compound, space group, theory, total spin magnetic moment with spin-orbit coupling [μB per formula unit]
Fr2Pu3S6, "C2/m, #12", r2SCAN+rVV10, 13.55